First-principles data

alpha-quartz SiO2 in P3221, Al on Si's site, charge 0, spin 1/2, about C1 symmetry, nucleus: O with 1 Si at 1.67 Å and 1 Al at 1.83 Å, with the most spin | HSE06 (remark: HSE06, which gave the structure, may spread the hole too far) | p-projected spin magnetization within the atom's PAW sphere: 0.576 electrons
polar orthorhombic HfO2 in Pca21, N replacing O, charge 0, spin 1/2, on the O site with 3 Hf at a mean 2.10 Å, about C1 symmetry, nucleus: O with 3 Hf at 2.04 to 2.16 Å, 2.67 Å from the atom with the most spin | HSE06 (remark: the electron may be partly the host's own) | p-projected spin magnetization within the atom's PAW sphere: 0.036 electrons